Calculated properties

a learned potential, harmonic, on a structure that the potential relaxed and DFT didn't run on MgSc₂S₄ (space group No. 12) finished: lowest Γ-point optical phonon frequency from a machine-learned potential (negative if imaginary) = 70 1/cm, ω_max(Γ) (MLIP, no LO-TO splitting) = 388 1/cm, MLIP-predicted frequency of the softest cell-doubling mode (negative for an unstable mode) = 42 1/cm, most negative phonon frequency (MLIP, 0 if no imaginary modes) = 0 1/cm, highest phonon frequency from a machine-learned interatomic potential = 440 1/cm, average vibrational frequency calculated with a machine-learned force field = 237 1/cm
r2SCAN meta-GGA run on Fe₇Al₂₇N₃₄ (space group No. 21) finished: atomic volume = 10.6 Å^3/atom
r2SCAN meta-GGA run on Mn₃SnN (space group No. 63) finished: total magnetic moment per atom = 0.00 Bohr magnetons per atom [observed: Mn3SnN (perovskite, Pm-3m): saturation moment per atom = 0.396 μB (ferromagnetic, per Mn atom)]
r2SCAN meta-GGA run on NaTaN₂ (space group No. 166) finished: total magnetic moment per atom = 0.00 Bohr magnetons per atom
r2SCAN meta-GGA run on Sc₆Ni₈Rh₈Si₇ (space group No. 225) finished: total magnetic moment per atom = 0.00 Bohr magnetons per atom
r²SCAN+U run on NaLi2MnAl3O7 (space group R3m) finished: ΔE_f = -2.79 eV/atom
G₀W₀@r²SCAN run on Al₇O₂F₁₇ (space group No. 15) finished: lowest direct r2SCAN+G0W0 bandgap = 9.57 eV, G₀W₀/r²SCAN gap difference E_g(direct) − E_g(fundamental) = 0.07 eV
r²SCAN+rVV10 run on YRhGaSb₃ (space group No. 64) finished: ΔE_f = -0.58 eV/atom
r2SCAN meta-GGA run on LuZn₃WN₅ (space group No. 4) finished: total magnetic moment per atom = 0.00 Bohr magnetons per atom
the learned potential PET-MAD, at its own relaxed structure and not DFT's run on Zn₃Au₂F₁₂ (space group No. 2) finished: mean atomic volume of the MLFF-optimized structure = 13.40 Å^3/atom, formation energy ΔE_f with structures relaxed and evaluated by a machine-learned interatomic potential = -1.880 eV/atom, ML-potential decomposition energy (negative if stable, all structures relaxed with the same potential) = 64 meV atom⁻¹
r2SCAN meta-GGA run on In₂RuO₅ (space group No. 15) finished: calculated electronic band gap = 0.76 eV
r²SCAN+U run on Cu₂ZnO₄ (space group No. 88) finished: calculated electronic band gap = 0.88 eV